With rev-vdW-DF2, we obtain for SiH2(NEt2)2 adsorbed on bare Ru(0001) (molecular adsorption, coverage 0.63 nm⁻²) (remark: at best metastable, as a reacted form is lower in r2SCAN+rVV10) a shortest H-Ru bond length between adsorbate and surface of 2.00 Å. With r2SCAN+rVV10, we obtain for H* on clean RuAl(110) (surface coverage 1.00 /nm²) a shortest H-Ru bond length between adsorbate and surface of 1.80 Å.